When the ordered W$_{0.8}$Mo$_{0.2}$ (310) surface (space group I4/m, tetragonal) is calculated with DFT-r2SCAN, the surface energy is 3.42 J/m2.

When the Hf$_2$Si (111) surface (space group I4/mcm, tetragonal) is calculated with DFT-r2SCAN, the surface energy is 2.42 J/m2.

We ran DFT-r2SCAN on the Hf$_5$Ga$_3$ (11$\bar{2}$2) surface (space group P6$_3$/mcm, hexagonal) and found that its surface energy is 1.93 J/m2.

When the double perovskite Sr$_2$CoNbO$_6$ (100) surface (space group Fm$\bar{3}$m, cubic) (no spin) is calculated with r2SCAN+U, the surface energy is 1.39 J/m2.

When the Y$_6$RhAg$_5$ (132) surface (space group Cmmm, orthorhombic) is calculated with DFT-r2SCAN, the surface energy is 1.06 J/m2.

We ran DFT-r2SCAN on the (11-20) surface of Y4Ti3SnO14 (space group R-3m) and found that its surface energy is 1.37 J/m2.

We ran DFT-r2SCAN on the (10-10) surface of HfPdGa (space group P-62m) and found that its surface energy is 1.89 J/m2.

When the (21-31) surface of Ba8La15SbO32 (space group R-3m) is calculated with DFT-r2SCAN (remark: perhaps lowered by a distortion), the surface energy is 0.86 J/m2.

When the Mn$_5$Ga (100) surface (space group C2/m, monoclinic) is calculated with DFT-r2SCAN, the surface energy is 1.55 J/m2.

When the La$_4$Bi$_2$O$_9$ (110) surface (space group P1, triclinic) is calculated with DFT-r2SCAN, the surface energy is 0.59 J/m2.

When the Nd$_{11}$Ir$_4$Tl$_9$ (130) surface (space group Cmmm, orthorhombic) is calculated with DFT-r2SCAN, the surface energy is 1.01 J/m2.

We ran DFT-PBEsol on the Ti$_2$TlC MAX phase (0001) surface and found that its surface energy is 1.81 J/m2.

When the Ni$_7$Si$_3$ (20$\bar{1}$) surface (space group C2/m, monoclinic) (no spin) is calculated with DFT-r2SCAN, the surface energy is 2.01 J/m2.

When the (010) surface of CaTcO3 (space group Pnma) is calculated with DFT-r2SCAN, the surface energy is 1.47 J/m2.

We ran r2SCAN+rVV10 on the Sc$_2$V$_2$C$_3$ (31$\bar{1}$) surface (space group C2/m, monoclinic) and found that its surface energy is 1.93 J/m2.

We ran DFT-r2SCAN on the Hf$_2$CoGe$_2$ (001) surface (space group C2/m, monoclinic) (no spin) and found that its surface energy is 1.52 J/m2.